Computed values

C10H10N2O2S (space group Cc) by r2SCAN+rVV10 => 44 component of the elastic stiffness tensor in Voigt notation 3.9 GPa, 55 component of the elastic stiffness tensor in Voigt notation 5.8 GPa, 66 component of the elastic stiffness tensor in Voigt notation 4.4 GPa, 15 component of the elastic stiffness tensor in Voigt notation 0.5 GPa, 25 component of the elastic stiffness tensor in Voigt notation 0.3 GPa, 35 component of the elastic stiffness tensor in Voigt notation -0.4 GPa
SeS2 (space group P1) by r2SCAN+rVV10 => 11 component of the elastic stiffness tensor in Voigt notation 25.0 GPa, 12 component of the elastic stiffness tensor in Voigt notation 3.5 GPa, 13 component of the elastic stiffness tensor in Voigt notation 3.1 GPa, 22 component of the elastic stiffness tensor in Voigt notation 23.0 GPa, 23 component of the elastic stiffness tensor in Voigt notation 4.6 GPa, 33 component of the elastic stiffness tensor in Voigt notation 27.3 GPa
LaYBiTe (space group R3m) by r2SCAN+rVV10 => 11 component of the elastic stiffness tensor in Voigt notation 102 GPa, 12 component of the elastic stiffness tensor in Voigt notation 30.9 GPa, 13 component of the elastic stiffness tensor in Voigt notation 47.3 GPa, 33 component of the elastic stiffness tensor in Voigt notation 84.6 GPa, 44 component of the elastic stiffness tensor in Voigt notation 51.5 GPa, 14 component of the elastic stiffness tensor in Voigt notation 22.9 GPa
K4Ge9O20 (space group I4_1/a) by r2SCAN meta-GGA => 11 component of the elastic stiffness tensor in Voigt notation 104 GPa, 12 component of the elastic stiffness tensor in Voigt notation 25.7 GPa, 13 component of the elastic stiffness tensor in Voigt notation 41.0 GPa, 33 component of the elastic stiffness tensor in Voigt notation 117 GPa, 44 component of the elastic stiffness tensor in Voigt notation 39.8 GPa, 66 component of the elastic stiffness tensor in Voigt notation 28.1 GPa
W3NiP4 (space group Pm) by r2SCAN meta-GGA => 46 component of the elastic stiffness tensor in Voigt notation -22.9 GPa
LuCuO2 (space group R-3m) by r2SCAN meta-GGA => 11 component of the elastic stiffness tensor in Voigt notation 203 GPa, 12 component of the elastic stiffness tensor in Voigt notation 68.7 GPa, 13 component of the elastic stiffness tensor in Voigt notation 101 GPa, 33 component of the elastic stiffness tensor in Voigt notation 324 GPa, 44 component of the elastic stiffness tensor in Voigt notation 16.1 GPa, 14 component of the elastic stiffness tensor in Voigt notation -2.0 GPa
CsPaSe3 (space group Pm-3m) by r2SCAN+rVV10 => 11 component of the elastic stiffness tensor in Voigt notation 137 GPa, 12 component of the elastic stiffness tensor in Voigt notation 20.1 GPa, 44 component of the elastic stiffness tensor in Voigt notation 19.0 GPa
ScZr (space group Pnma) by r2SCAN meta-GGA => 44 component of the elastic stiffness tensor in Voigt notation 39.6 GPa, 55 component of the elastic stiffness tensor in Voigt notation 47.7 GPa, 66 component of the elastic stiffness tensor in Voigt notation 38.3 GPa